Relaxed structures from a DFT study of these cases:
- C on Ga's site with added H near the interface of SiO2 on the polar faces of GaN
- C on Ga's site near the interface of SiO2 on the polar faces of GaN

They can include metastable forms and reference structures, such as a clean host or a free molecule. Learned potentials proposed many of the starting structures, and made any amorphous part.

A periodic cell (CGa78H6N75O73Si33, charge -2, net moment 1 μB), relaxed in r2SCAN:
266
Lattice="11.4786 0 0 -0.4415 11.4701 0 0.483 -0.349 25.1699" pbc="T T T"
N 2.299 8.876 0.392
N 8.466 7.228 0.486
N 5.419 8.043 0.647
N 4.606 11.146 0.565
N 9.387 4.207 0.671
N 6.26 4.904 0.706
N 3.225 5.757 0.679
N 0.119 6.503 0.69
N 1.895 0.49 0.823
N 1.017 3.496 0.827
N 10.715 9.593 0.799
N 7.734 10.391 0.808
N 10.324 1.215 0.882
N 7.209 1.954 0.867
N 4.122 2.752 0.938
Ga 1.883 7.088 1.24
Ga 10.262 7.765 1.243
Ga 4.073 9.381 1.178
Ga 3.729 0.912 1.333
Ga 8.023 5.458 1.253
Ga 5.005 6.225 1.332
Ga 7.212 8.582 1.296
Ga 1.034 10.118 1.307
Ga 6.768 0.144 1.369
Ga 8.987 2.459 1.427
Ga 2.771 4.023 1.421
Ga 11.127 4.765 1.354
Ga 0.572 1.733 1.492
Ga 5.892 3.214 1.507
Ga 9.464 10.917 1.484
N 8.072 5.523 3.232
N 1.905 7.076 3.213
N 10.261 7.808 3.222
N 7.211 8.572 3.235
N 4.094 9.355 3.163
N 6.768 0.156 3.321
N 3.691 0.922 3.302
N 2.78 4.006 3.347
N 11.156 4.752 3.304
N 4.998 6.277 3.262
N 1.028 10.103 3.258
N 0.594 1.71 3.404
N 8.966 2.466 3.37
N 5.886 3.221 3.415
N 9.43 10.877 3.398
Ga 5.424 8.082 3.84
Ga 3.228 5.806 3.921
Ga 0.128 6.555 3.896
Ga 8.517 7.29 3.92
Ga 2.358 8.844 3.901
Ga 10.751 9.571 3.949
Ga 4.558 11.11 3.934
Ga 1.926 0.408 3.958
Ga 10.301 1.199 4.029
Ga 7.208 1.935 4.012
Ga 4.102 2.708 3.992
Ga 1.014 3.505 3.997
Ga 9.385 4.267 3.965
Ga 6.328 5.029 3.966
Ga 7.649 10.347 3.962
N 5.445 8.084 5.773
N 1.918 0.41 5.899
N 7.2 1.954 5.945
N 4.11 2.718 5.933
N 1.024 3.496 5.922
N 9.383 4.269 5.909
N 6.321 5.044 5.911
N 3.252 5.806 5.862
N 0.134 6.56 5.859
N 8.51 7.306 5.881
N 2.373 8.853 5.856
N 10.762 9.588 5.895
N 7.653 10.35 5.914
N 4.571 11.115 5.891
N 10.307 1.188 5.964
Ga 2.793 4.033 6.539
Ga 11.163 4.766 6.528
Ga 5.011 6.347 6.51
Ga 1.916 7.068 6.49
Ga 10.269 7.824 6.544
Ga 7.167 8.568 6.516
Ga 4.153 9.318 6.493
Ga 6.777 0.164 6.566
Ga 3.678 0.913 6.552
Ga 0.617 1.697 6.58
Ga 8.972 2.473 6.572
Ga 5.883 3.261 6.568
Ga 8.072 5.539 6.603
Ga 1.044 10.106 6.569
Ga 9.429 10.85 6.573
N 1.932 7.069 8.412
N 6.795 0.183 8.508
N 3.709 0.873 8.489
N 0.65 1.696 8.519
N 8.971 2.464 8.497
N 5.883 3.336 8.512
N 2.828 4.093 8.462
N 11.16 4.757 8.454
N 5.1 6.669 8.491
N 10.194 7.833 8.493
N 6.86 8.49 8.501
N 4.397 9.107 8.472
N 1.096 10.086 8.526
N 9.414 10.807 8.516
N 8.053 5.54 8.564
C 5.451 8.086 8.744
Ga 0.144 6.561 9.01
Ga 10.325 1.181 9.125
Ga 4.102 2.744 9.054
Ga 2.439 8.782 9.139
Ga 4.621 11.079 9.131
Ga 7.199 1.998 9.162
Ga 1.046 3.524 9.153
Ga 9.407 4.241 9.159
Ga 3.293 5.89 9.176
Ga 8.413 7.322 9.24
Ga 10.78 9.565 9.206
Ga 7.617 10.325 9.201
Ga 1.949 0.41 9.25
Ga 6.28 5.128 9.283
N 4.039 2.764 10.929
N 0.242 6.571 10.876
N 10.354 1.188 11.01
N 7.178 1.958 11.104
N 1.005 3.554 11.087
N 9.402 4.208 11.091
N 3.321 5.823 11.076
N 2.452 8.819 11.057
N 7.745 10.342 11.117
N 4.582 11.133 11.069
N 8.521 7.296 11.211
N 10.834 9.511 11.193
N 1.98 0.414 11.258
N 6.241 4.991 11.279
Ga 4.227 9.31 11.549
Ga 11.169 4.862 11.61
Ga 10.37 7.66 11.64
Ga 6.824 0.148 11.718
Ga 3.781 1.035 11.709
Ga 9.003 2.395 11.729
Ga 5.762 3.131 11.713
Ga 2.781 4.053 11.741
N 5.517 8.072 11.729
Ga 9.545 10.886 11.732
Ga 8.058 5.456 11.784
Ga 1.952 7.032 11.756
Ga 0.58 1.748 11.909
Ga 1.138 10.054 11.86
Ga 7.279 8.636 12.031
Ga 4.952 6.311 12.088
O 10.713 5.955 13.113
O 4.898 2.015 13.187
H 2.815 4.04 13.269
H 1.777 6.881 13.262
O 6.12 11.19 13.433
O 10.094 11.282 13.434
O 8.871 1.913 13.475
O 8.22 5.277 13.574
O 1.419 9.613 13.603
O 7.622 9.026 13.8
O 4.722 6.162 13.927
Si 9.649 5.513 14.261
Si 9.645 0.8 14.361
Si 6.985 10.342 14.496
Si 4.935 2.372 14.786
O 6.064 3.552 14.895
Si 2.294 9.411 14.919
O 10.103 4.184 15.046
O 3.131 8.024 14.996
O 3.383 10.624 14.972
O 8.587 -0.171 15.131
Si 3.854 6.588 15.204
O 3.491 2.896 15.297
O 9.622 6.759 15.309
O 10.544 1.581 15.477
O 2.687 5.455 15.452
O 5.357 1.125 15.723
O 5.897 10.083 15.698
O 0.947 3.397 15.763
Si 10.854 3.09 15.957
Si 2.451 3.94 15.962
Si 4.605 11.016 15.962
O 7.336 5.765 16.053
Si 6.757 4.235 16.185
O 1.389 9.497 16.253
Si 8.492 6.863 16.441
O 4.712 6.702 16.632
O 7.875 3.217 16.749
O 8.108 8.426 16.681
O 10.376 9.858 16.892
O 5.603 4.353 17.327
O 10.323 3.218 17.516
Si 0.39 9.571 17.484
Si 8.898 9.582 17.505
O 4.122 10.787 17.494
O 2.662 3.951 17.553
O 7.937 10.857 17.756
Si 5.234 5.828 17.907
O 9.082 6.389 17.879
Si 8.793 3.105 18.083
O 0.444 8.164 18.316
O 0.843 10.783 18.492
O 6.57 6.324 18.741
O 8.511 1.728 18.876
Si 2.691 4.776 18.92
Si 4.766 -0.179 19.01
Si 7.896 0.245 19.047
O 4.044 5.673 18.992
O 9.265 9.11 19.023
O 8.354 4.279 19.132
O 1.412 5.761 19.082
Si 8.118 5.886 19.08
O 6.304 0.265 19.198
O 3.884 1.167 19.245
Si 0.959 7.244 19.545
Si 1.097 -0.214 20.038
O 2.709 3.609 20.024
O 3.898 10.06 20.003
O 2.269 7.94 20.194
Si 3.035 2.06 20.306
O 1.592 1.293 20.363
Si 9.344 10.043 20.351
O 8.031 10.982 20.388
O 10.575 11.088 20.404
O 8.594 6.557 20.469
O 11.231 7.055 20.635
Si 2.78 9.304 20.906
O 1.499 10.286 21.013
Si 9.774 7.312 21.283
O 9.499 8.9 21.469
O 3.948 2.177 21.634
O 5.341 0.035 22.31
O 3.206 8.9 22.425
Si 4.836 1.479 22.773
O 9.677 6.738 22.821
O 5.733 8.971 23.357
O 6.062 2.245 23.515
O 4.919 4.467 23.477
O 11.077 4.587 23.506
O 2.331 5.082 23.515
O 1.084 7.676 23.494
O 9.791 2.236 23.585
O 8.371 4.408 23.59
O 6.991 6.579 23.621
O 1.132 1.214 23.702
O 7.803 -0.237 23.752
O 4.3 6.914 23.759
Si 2.267 8.718 23.756
O 8.335 8.653 23.802
O 1.657 10.233 23.83
Ga 5.615 10.711 23.754
O 9.927 10.671 23.782
O 3.707 1.062 23.927
Ga 6.611 4.009 23.938
Ga 0.756 5.914 23.906
Si 8.542 7.067 23.925
Si 9.8 3.775 24.019
Ga 10.87 0.909 24.087
Si 3.783 5.396 24.057
Si 5.75 7.576 24.051
Si 2.321 0.305 24.24
Si 8.463 10.19 24.212
H 7.669 1.574 25.011
H 1.505 3.092 24.974
H 11.142 9.362 24.953
H 4.678 2.429 25.093

A periodic cell (CGa78H6N75O73Si33, charge +1), relaxed in r2SCAN:
266
Lattice="11.4786 0 0 -0.4415 11.4701 0 0.483 -0.349 25.1699" pbc="T T T"
N 2.299 8.855 0.447
N 8.455 7.207 0.51
N 4.586 11.123 0.612
N 9.374 4.19 0.713
N 3.217 5.74 0.729
N 0.116 6.487 0.726
N 5.405 8.018 0.694
N 6.242 4.887 0.756
N 10.707 9.571 0.83
N 7.713 10.368 0.85
N 1.887 0.469 0.859
N 10.309 1.198 0.914
N 7.187 1.934 0.915
N 1.008 3.476 0.862
N 4.107 2.726 0.99
Ga 10.249 7.742 1.25
Ga 4.068 9.356 1.217
Ga 8.006 5.44 1.272
Ga 1.877 7.069 1.272
Ga 7.198 8.557 1.316
Ga 1.027 10.095 1.323
Ga 6.748 0.12 1.393
Ga 3.716 0.885 1.365
Ga 8.97 2.437 1.443
Ga 2.76 4.003 1.449
Ga 11.117 4.745 1.363
Ga 4.993 6.21 1.375
Ga 0.559 1.709 1.505
Ga 5.875 3.198 1.544
Ga 9.451 10.896 1.492
N 10.249 7.777 3.243
N 4.088 9.316 3.228
N 11.137 4.721 3.327
N 8.045 5.497 3.269
N 4.98 6.261 3.322
N 1.895 7.044 3.268
N 7.194 8.543 3.27
N 1.024 10.066 3.294
N 6.739 0.124 3.362
N 3.681 0.883 3.358
N 0.582 1.677 3.43
N 8.943 2.437 3.402
N 2.765 3.979 3.391
N 9.421 10.848 3.418
N 5.862 3.203 3.466
Ga 0.109 6.521 3.899
Ga 8.504 7.265 3.931
Ga 5.424 8.056 3.901
Ga 2.351 8.812 3.938
Ga 10.739 9.539 3.944
Ga 1.908 0.374 3.97
Ga 10.284 1.171 4.026
Ga 7.182 1.903 4.019
Ga 4.079 2.673 4.014
Ga 0.992 3.475 3.999
Ga 9.363 4.242 3.964
Ga 6.303 5.012 3.999
Ga 3.217 5.773 3.958
Ga 7.638 10.32 3.965
Ga 4.541 11.063 3.979
N 1.898 0.367 5.932
N 0.995 3.457 5.937
N 9.351 4.242 5.922
N 3.24 5.76 5.928
N 0.115 6.508 5.878
N 8.509 7.271 5.887
N 5.462 8.056 5.869
N 2.366 8.806 5.926
N 10.753 9.549 5.906
N 7.645 10.338 5.913
N 10.287 1.166 5.979
N 7.155 1.919 5.965
N 4.074 2.667 5.976
N 6.272 5.03 5.977
N 4.545 11.035 5.98
Ga 8.931 2.447 6.536
Ga 2.752 3.977 6.548
Ga 11.133 4.717 6.524
Ga 1.883 7.014 6.495
Ga 10.261 7.783 6.534
Ga 9.418 10.817 6.544
Ga 6.764 0.118 6.567
Ga 3.656 0.857 6.567
Ga 0.597 1.662 6.564
Ga 5.845 3.227 6.565
Ga 8.046 5.522 6.589
Ga 4.979 6.344 6.574
Ga 7.216 8.56 6.601
Ga 4.146 9.231 6.583
Ga 1.019 10.065 6.569
N 1.88 6.986 8.429
N 6.769 0.131 8.534
N 3.68 0.802 8.531
N 0.629 1.644 8.529
N 8.906 2.446 8.47
N 5.819 3.291 8.522
N 2.729 3.973 8.497
N 11.117 4.677 8.476
N 10.264 7.777 8.494
N 7.253 8.591 8.487
N 9.461 10.822 8.5
N 8.005 5.523 8.563
N 4.935 6.568 8.643
N 1.041 10.057 8.558
N 4.239 8.966 8.67
Ga 10.272 1.173 9.008
Ga 0.107 6.48 8.994
Ga 7.147 1.962 9.128
Ga 4.056 2.677 9.067
Ga 9.339 4.215 9.127
Ga 7.681 10.293 9.128
Ga 4.611 11.048 9.149
Ga 1.917 0.363 9.243
Ga 0.961 3.433 9.184
Ga 3.118 5.727 9.194
Ga 8.451 7.329 9.156
Ga 2.249 8.701 9.167
Ga 10.736 9.524 9.191
Ga 6.252 5.062 9.26
C 4.903 7.83 9.307
N 5.141 7.882 10.648
N 10.232 1.194 10.887
N 3.972 2.71 10.948
N 0.21 6.482 10.859
N 7.109 1.943 11.079
N 9.324 4.199 11.07
N 3.148 5.69 11.099
N 2.297 8.757 11.108
N 7.752 10.382 11.11
N 4.544 11.101 11.127
N 0.874 3.404 11.211
N 6.192 4.941 11.247
N 8.498 7.251 11.172
N 1.925 0.379 11.297
Ga 4.06 9.311 11.336
N 10.768 9.467 11.256
Ga 11.078 4.813 11.606
Ga 6.804 0.153 11.713
Ga 0.432 1.559 11.719
Ga 8.909 2.406 11.666
Ga 5.699 3.091 11.726
Ga 10.364 7.564 11.666
Ga 9.564 10.933 11.663
Ga 3.741 1.01 11.768
Ga 2.683 3.927 11.801
Ga 7.992 5.435 11.777
Ga 4.848 6.206 11.842
Ga 1.853 6.951 11.816
Ga 7.556 8.689 11.935
Ga 1.062 10.022 11.95
O 10.603 6.04 13.04
O 10.982 0.335 13.177
O 4.875 2.022 13.209
H 2.728 3.842 13.319
H 1.648 6.904 13.323
O 8.932 1.965 13.424
O 6.666 -0.127 13.456
O 8.152 5.325 13.562
O 4.787 6.595 13.626
O 7.32 8.926 13.69
O 1.451 9.786 13.686
Si 9.582 5.584 14.241
Si 9.837 0.922 14.251
Si 7.064 10.381 14.423
O 8.527 11.086 14.717
Si 4.959 2.419 14.817
O 6.045 3.65 14.85
O 10.118 4.24 14.927
O 3.117 8.086 14.931
Si 3.958 6.715 15.038
Si 2.379 9.522 14.964
O 3.56 10.652 14.956
O 2.917 5.457 15.178
O 3.504 2.887 15.341
O 9.629 6.842 15.257
O 10.599 1.686 15.451
O 0.982 3.548 15.617
O 5.451 1.205 15.749
O 6.105 10.25 15.724
Si 10.902 3.221 15.907
Si 2.505 4.049 15.875
O 7.405 5.83 16.021
Si 4.735 11.089 15.994
Si 6.786 4.31 16.148
O 1.546 9.623 16.327
O 4.841 6.784 16.433
Si 8.537 6.954 16.437
O 8.201 8.533 16.645
O 7.903 3.275 16.675
O 10.509 9.888 16.851
O 5.626 4.452 17.276
O 10.356 3.373 17.44
O 2.593 4.217 17.452
Si 0.496 9.615 17.528
Si 9.033 9.661 17.49
O 4.23 10.806 17.497
O 8.114 10.982 17.666
Si 5.286 5.962 17.794
O 9.144 6.487 17.859
Si 8.825 3.209 18.021
O 0.53 8.177 18.295
O 6.616 6.458 18.629
O 0.902 10.811 18.559
O 8.592 1.829 18.806
O 4.064 5.884 18.842
Si 2.76 4.911 18.884
Si 4.887 -0.176 19.031
Si 8.021 0.329 18.981
Si 8.141 5.987 19.038
O 9.394 9.217 19.011
O 6.43 0.285 19.131
O 8.348 4.376 19.05
O 1.472 5.824 19.228
O 3.997 1.156 19.284
Si 0.988 7.322 19.601
O 2.963 3.673 19.884
O 4.048 10.047 20.012
Si 1.204 -0.107 20.085
O 1.646 1.442 20.274
Si 3.138 2.121 20.274
O 2.251 8.086 20.254
O 8.162 11.101 20.328
O 8.589 6.631 20.44
Si 9.441 10.12 20.369
O 10.711 11.107 20.524
O 11.219 7.154 20.643
Si 2.881 9.403 20.953
O 1.721 10.524 21.076
Si 9.756 7.374 21.29
O 9.457 8.958 21.479
O 3.955 2.217 21.665
O 5.333 0.048 22.331
O 3.252 8.941 22.475
Si 4.821 1.49 22.804
O 9.649 6.753 22.81
O 5.727 8.965 23.419
O 4.92 4.474 23.514
O 1.127 7.647 23.512
O 6.042 2.238 23.579
O 9.77 2.23 23.628
O 8.361 4.424 23.647
O 11.058 4.595 23.553
O 2.325 5.035 23.571
O 1.115 1.19 23.743
O 6.965 6.563 23.656
O 7.783 -0.244 23.805
O 4.267 6.913 23.81
O 8.317 8.633 23.842
Si 2.293 8.702 23.781
Ga 5.594 10.709 23.773
O 9.908 10.652 23.832
Ga 0.764 5.899 23.929
Si 8.523 7.045 23.936
O 1.643 10.2 23.886
O 3.691 1.049 23.954
Ga 6.602 4.002 23.971
Ga 10.849 0.894 24.105
Si 9.788 3.77 24.054
Si 3.773 5.382 24.097
Si 5.729 7.56 24.09
Si 8.439 10.171 24.245
Si 2.311 0.282 24.264
H 1.506 3.073 25.008
H 11.139 9.345 24.983
H 7.636 1.556 25.058
H 4.672 2.397 25.143

A periodic cell (CGa78H6N75O73Si33, charge +1), relaxed in r2SCAN:
266
Lattice="11.4786 0 0 -0.4415 11.4701 0 0.483 -0.349 25.1699" pbc="T T T"
N 2.279 8.863 0.417
N 8.443 7.211 0.503
N 4.577 11.13 0.584
N 9.364 4.192 0.696
N 6.232 4.892 0.739
N 3.201 5.747 0.706
N 0.096 6.492 0.701
N 5.394 8.022 0.674
N 1.866 0.475 0.835
N 0.989 3.481 0.841
N 10.688 9.574 0.816
N 7.706 10.367 0.836
N 10.297 1.201 0.899
N 7.18 1.94 0.889
N 4.089 2.74 0.954
Ga 7.998 5.441 1.244
Ga 1.857 7.078 1.237
Ga 10.236 7.747 1.234
Ga 4.046 9.366 1.177
Ga 3.697 0.898 1.321
Ga 11.104 4.753 1.347
Ga 4.977 6.211 1.345
Ga 7.184 8.561 1.295
Ga 1.007 10.105 1.297
Ga 6.739 0.127 1.359
Ga 8.96 2.441 1.426
Ga 2.741 4.009 1.419
Ga 0.546 1.716 1.489
Ga 5.859 3.195 1.508
Ga 9.439 10.903 1.479
N 8.043 5.501 3.249
N 1.87 7.06 3.232
N 10.23 7.787 3.236
N 4.053 9.344 3.181
N 6.73 0.137 3.329
N 3.651 0.911 3.311
N 11.126 4.735 3.316
N 4.962 6.264 3.302
N 7.171 8.549 3.265
N 0.991 10.087 3.264
N 0.56 1.691 3.416
N 8.931 2.446 3.387
N 5.846 3.202 3.431
N 2.742 3.99 3.361
N 9.396 10.858 3.411
Ga 5.37 8.082 3.835
Ga 6.302 5.001 3.944
Ga 3.178 5.783 3.908
Ga 0.096 6.534 3.89
Ga 8.491 7.264 3.899
Ga 2.316 8.834 3.904
Ga 10.721 9.553 3.934
Ga 7.613 10.339 3.931
Ga 4.514 11.102 3.931
Ga 1.891 0.389 3.952
Ga 10.269 1.18 4.017
Ga 7.169 1.912 3.999
Ga 4.059 2.69 3.989
Ga 0.978 3.484 3.989
Ga 9.36 4.245 3.954
N 5.372 8.089 5.819
N 1.873 0.389 5.911
N 7.15 1.93 5.946
N 4.057 2.712 5.948
N 0.984 3.472 5.929
N 9.353 4.247 5.915
N 6.288 5.018 5.926
N 3.202 5.778 5.888
N 0.099 6.529 5.875
N 8.478 7.274 5.897
N 2.31 8.838 5.858
N 10.715 9.561 5.895
N 7.603 10.33 5.924
N 4.519 11.118 5.886
N 10.262 1.161 5.973
Ga 4.962 6.312 6.364
Ga 7.136 8.547 6.372
Ga 8.92 2.45 6.538
Ga 11.134 4.736 6.529
Ga 1.877 7.065 6.486
Ga 10.248 7.801 6.529
Ga 9.39 10.818 6.542
Ga 6.711 0.141 6.551
Ga 3.628 0.905 6.555
Ga 0.576 1.676 6.562
Ga 5.831 3.225 6.551
Ga 2.735 4.002 6.555
Ga 8.045 5.501 6.591
Ga 4.054 9.357 6.578
Ga 0.989 10.09 6.573
N 1.916 7.062 8.416
N 6.728 0.137 8.508
N 3.622 0.94 8.504
N 0.585 1.671 8.521
N 8.903 2.436 8.469
N 5.826 3.268 8.509
N 2.738 4.062 8.503
N 11.14 4.715 8.475
N 10.212 7.798 8.492
N 6.915 8.326 8.547
N 4.051 9.376 8.469
N 0.96 10.095 8.547
N 9.363 10.763 8.497
N 8.044 5.477 8.567
N 5.207 6.558 8.553
C 5.899 7.595 8.675
Ga 10.252 1.153 9.025
Ga 0.144 6.525 9.009
Ga 7.143 1.945 9.147
Ga 4.034 2.738 9.091
Ga 2.358 8.832 9.121
Ga 4.495 11.094 9.114
Ga 1.894 0.391 9.226
Ga 0.971 3.456 9.202
Ga 9.399 4.178 9.15
Ga 10.724 9.539 9.241
Ga 7.62 10.44 9.237
Ga 6.36 4.914 9.348
Ga 3.097 5.81 9.251
Ga 8.576 7.173 9.292
N 10.223 1.152 10.898
N 0.235 6.514 10.869
N 3.986 2.749 10.971
N 7.121 1.936 11.087
N 9.366 4.19 11.082
N 3.264 5.766 11.117
N 2.387 8.788 11.059
N 7.723 10.331 11.124
N 4.53 11.123 11.091
N 0.905 3.418 11.216
N 8.524 7.254 11.21
N 1.922 0.394 11.278
N 6.229 4.933 11.292
N 10.794 9.472 11.268
Ga 4.195 9.256 11.414
N 5.516 8.015 11.504
Ga 11.118 4.837 11.625
Ga 6.765 0.132 11.717
Ga 3.749 1.011 11.73
Ga 0.426 1.548 11.723
Ga 8.92 2.394 11.683
Ga 10.373 7.587 11.723
Ga 9.534 10.881 11.721
Ga 5.715 3.09 11.778
Ga 2.727 3.99 11.82
Ga 8.034 5.429 11.821
Ga 1.917 7.022 11.791
Ga 1.133 10.014 11.916
Ga 7.243 8.592 11.975
Ga 4.943 6.293 12.056
O 10.643 6.051 13.067
O 10.957 0.332 13.199
O 4.905 2.034 13.221
H 2.719 3.987 13.343
H 1.7 6.901 13.294
O 8.971 2.027 13.45
O 6.709 -0.161 13.459
O 8.213 5.294 13.597
O 7.603 8.999 13.72
O 1.491 9.743 13.66
O 4.792 6.191 13.876
Si 9.844 0.962 14.288
Si 9.635 5.585 14.281
Si 7.137 10.378 14.444
Si 4.993 2.423 14.831
O 8.518 11.188 14.83
O 6.114 3.613 14.882
O 3.215 8.057 14.875
Si 2.419 9.468 14.94
O 10.195 4.264 14.989
O 3.566 10.629 14.969
Si 3.935 6.637 15.17
O 3.547 2.941 15.328
O 9.65 6.841 15.295
O 2.774 5.504 15.412
O 10.623 1.7 15.486
O 5.449 1.186 15.75
O 1.017 3.484 15.733
O 6.125 10.228 15.715
Si 10.928 3.216 15.978
Si 2.521 4.013 15.98
O 7.394 5.845 16.039
Si 4.757 11.065 15.986
Si 6.808 4.314 16.175
O 1.556 9.518 16.294
Si 8.539 6.95 16.458
O 4.791 6.788 16.578
O 7.94 3.304 16.725
O 8.201 8.525 16.672
O 10.518 9.869 16.863
O 5.644 4.44 17.301
O 10.377 3.357 17.508
Si 0.515 9.578 17.504
Si 9.04 9.651 17.502
O 4.254 10.799 17.498
O 2.687 4.049 17.564
O 8.128 10.974 17.7
Si 5.29 5.925 17.88
O 9.138 6.466 17.881
Si 8.843 3.204 18.077
O 0.53 8.161 18.31
O 0.943 10.785 18.519
O 6.624 6.423 18.703
O 8.593 1.817 18.85
Si 2.77 4.851 18.946
Si 4.892 -0.174 19.028
Si 8.025 0.315 19.011
O 4.091 5.797 18.951
O 9.388 9.183 19.021
O 8.379 4.362 19.121
Si 8.158 5.97 19.078
O 6.434 0.278 19.159
O 1.478 5.795 19.184
O 4.005 1.164 19.285
Si 1.01 7.289 19.591
Si 1.208 -0.143 20.044
O 2.899 3.664 20.013
O 4.038 10.05 20.01
O 2.288 8.036 20.244
O 1.651 1.396 20.273
Si 3.128 2.098 20.292
Si 9.448 10.1 20.364
O 8.159 11.068 20.357
O 8.617 6.631 20.471
O 10.706 11.105 20.463
O 11.259 7.116 20.659
Si 2.878 9.376 20.933
O 1.684 10.46 21.051
Si 9.799 7.366 21.3
O 9.52 8.953 21.49
O 3.952 2.186 21.679
O 5.354 0.039 22.314
O 3.243 8.944 22.47
Si 4.831 1.469 22.8
O 9.681 6.753 22.83
O 5.733 8.957 23.393
O 4.906 4.459 23.505
O 11.06 4.571 23.537
O 1.103 7.651 23.493
O 6.043 2.23 23.58
O 9.749 2.221 23.62
O 8.356 4.422 23.632
O 2.311 5.046 23.551
O 6.971 6.559 23.642
O 1.111 1.207 23.723
O 7.784 -0.243 23.799
O 4.273 6.905 23.785
O 8.315 8.634 23.826
Si 2.265 8.711 23.757
Ga 5.599 10.697 23.754
O 9.911 10.651 23.824
O 3.699 1.014 23.947
Ga 6.595 4.001 23.946
Ga 0.742 5.901 23.897
Si 8.527 7.046 23.924
O 1.606 10.204 23.865
Si 9.78 3.763 24.036
Ga 10.847 0.896 24.084
Si 3.763 5.382 24.071
Si 5.731 7.555 24.065
Si 2.296 0.282 24.24
Si 8.441 10.17 24.229
H 7.636 1.563 25.031
H 1.479 3.077 24.987
H 11.114 9.348 24.969
H 4.656 2.421 25.109
